{"compound": "K2Te(111) (Fm-3m) covered by Mg(0001) (P63/mmc)", "method": "r2SCAN+rVV10", "remark": "this method failed a lab check: work of separation", "work of separation W_sep [J/m^2]": 0.237}
{"compound": "TiO2(101) (I41/amd) covered by AlGaN2(100) (Pmc21) [wurtzite (11-20)]", "method": "r2SCAN+rVV10", "work of separation W_sep [J/m^2]": 1.50, "minimum distance across the interface d_min [angstrom]": 1.74, "interface dipole potential step ΔV [eV]": 0.116}